Calculated properties

* tetragonal Zr$_4$TaGe$_3$ [No. 140]: PET-OMat-S (machine-learned potential) (remark: without LO-TO splitting) highest optical phonon frequency at Γ 258 1/cm
* tetragonal Pd$_2$AuSn [No. 123]: MACE-MPA-0 (machine-learned potential) (remark: without LO-TO splitting) highest optical phonon frequency at Γ 171 1/cm
* tetragonal AlB$_4$N$_5$ [No. 119]: PET-MAD-S 1.6+D3(BJ) (machine-learned potential) (remark: without LO-TO splitting) highest optical phonon frequency at Γ 1202 1/cm
* Ti2Mo5 [I4/mmm]: GGA-PBEsol (remark: without LO-TO splitting) highest optical phonon frequency at Γ 290 1/cm